Ga5PAsSb3 (space group R3m), +1.6% biaxial strain in the (10-10) plane | r²SCAN | lowest zone-center optical phonon frequency (negative if imaginary): 37.27 cm-1
CsLiAu2F8 (space group Imm2) | HISS+SOC | lowest zone-center optical phonon frequency (negative if imaginary): -202.7 cm-1
In3Ga2Al2Sb7 (space group I-4m2) | HSE | lowest zone-center optical phonon frequency (negative if imaginary): 33.06 cm-1
La2SeF2Cl2 (space group R-3m), +2.4% [1-100] uniaxial strain | r2SCAN+D3(BJ) | lowest zone-center optical phonon frequency (negative if imaginary): 54.16 cm-1
LaTeF (space group P-6m2) | GGA-PBEsol | lowest zone-center optical phonon frequency (negative if imaginary): 113.7 cm-1 | lattice thermal conductivity at room temperature, averaged over x, y and z: 6.197 W/(m K) | phonon thermal conductivity perpendicular to the c-axis at room temperature: 5.798 W/(m K) | lattice thermal conductivity in the c direction at room temperature: 6.995 W/(m K) | isotopically pure lattice thermal conductivity κ_pure at room temperature, averaged over x, y and z: 6.391 W/(m K)
K2AgOI (space group P4/mmm) | GGA-PBEsol | lowest zone-center optical phonon frequency (negative if imaginary): 37.68 cm-1 | mean electronic dielectric constant ε_∞: 4.032 | static refractive index n(0) averaged over directions: 2.008 | n_e − n_o: 0.168
Ga3PAsN (space group Imm2) | GGA-PBEsol | lowest zone-center optical phonon frequency (negative if imaginary): 72.93 cm-1
Ga2AlP2As (space group I-4m2) | PET-OMAD-S (machine-learned potential) | lowest zone-center optical phonon frequency (negative if imaginary): 79.21 cm-1
ZnBiI (space group Cmcm) | vdW-DF3-opt2 | lowest zone-center optical phonon frequency (negative if imaginary): 12.06 cm-1
InGa4P2Sb3 (space group R3m), P = 2 GPa | r²SCAN | lowest zone-center optical phonon frequency (negative if imaginary): 34.47 cm-1
TiSnPtS6 (space group R3) | PET-MAD-S 1.6+D3(BJ) (machine-learned potential) | lowest zone-center optical phonon frequency (negative if imaginary): 58.27 cm-1
ruthenium dioxide (RuO2) (space group P42/mnm) | r²SCAN | lowest zone-center optical phonon frequency (negative if imaginary): 182.1 cm-1
ZnV4GaC2 (space group P-6m2) | GGA-PBEsol | lowest zone-center optical phonon frequency (negative if imaginary): 97.84 cm-1 | phonon-limited basal-plane resistivity at room temperature: 24.27 μΩ·cm | c-axis electron-phonon resistivity at room temperature: 93.28 μΩ·cm | electron-phonon interaction constant lambda: 0.240 | electron mean free path at room temperature: 6.892 nm
Pb2Si3 (space group R-3m) | r²SCAN (remark: metallic, and in good metals electrons carry most of the heat; the lattice part leaves out scattering by electrons, so may be too high) | lowest zone-center optical phonon frequency (negative if imaginary): 28.95 cm-1 | lattice thermal conductivity at room temperature, averaged over x, y and z: 14.59 W/(m K) | phonon thermal conductivity perpendicular to the c-axis at room temperature: 17.29 W/(m K) | lattice thermal conductivity in the c direction at room temperature: 9.199 W/(m K) | isotopically pure lattice thermal conductivity κ_pure at room temperature, averaged over x, y and z: 14.84 W/(m K)
RbKNaTiOF5 (space group Imm2) | SevenNet-l3i5 (machine-learned potential) | lowest zone-center optical phonon frequency (negative if imaginary): 28.60 cm-1
FePtNi (space group I4mm) | GGA-PBEsol | lowest zone-center optical phonon frequency (negative if imaginary): 133.8 cm-1
ScNi4Cu (space group F-43m), P = 6 GPa | HSE | lowest zone-center optical phonon frequency (negative if imaginary): 122.5 cm-1
Mg2Cd3Se5 (space group I-4m2) | GGA-PBEsol | lowest zone-center optical phonon frequency (negative if imaginary): 34.66 cm-1
MgGaTlSe2Te2 (space group C2), +4.5% shear strain between [001] and [010] | r²SCAN | lowest zone-center optical phonon frequency (negative if imaginary): 50.46 cm-1
In4GaP2Sb3 (space group R3m) | PET-OMat-S (machine-learned potential) | lowest zone-center optical phonon frequency (negative if imaginary): 26.08 cm-1
MgScInSi (space group Pmmm) | HSE | lowest zone-center optical phonon frequency (negative if imaginary): 125.0 cm-1
ZnInGe3 (space group Cm) | PET-OMAD-S (machine-learned potential) | lowest zone-center optical phonon frequency (negative if imaginary): 30.30 cm-1
Sr2ZrTiO6 (space group Pm) | GGA-PBEsol | lowest zone-center optical phonon frequency (negative if imaginary): 53.80 cm-1
In3AlPSb3 (space group P3m1) | PET-MAD-S 1.6 (machine-learned potential) (remark: metallic, and in good metals electrons carry most of the heat; the lattice part leaves out scattering by electrons, so may be too high) | lowest zone-center optical phonon frequency (negative if imaginary): 29.66 cm-1 | lattice thermal conductivity at room temperature, averaged over x, y and z: 7.001 W/(m K) | phonon thermal conductivity perpendicular to the c-axis at room temperature: 7.628 W/(m K) | lattice thermal conductivity in the c direction at room temperature: 5.748 W/(m K) | isotopically pure lattice thermal conductivity κ_pure at room temperature, averaged over x, y and z: 7.025 W/(m K)